First-principles data

Calculations on Bi on Mg's site in MgZnO2 in Pmc21 (an ordered alloy) with DFT-HSE06 yield a d$_{min}$(Bi–O), q = +1 of 2.18 angstrom and a Bi displacement from the ideal lattice site, charge state +1 of 0.05 angstrom.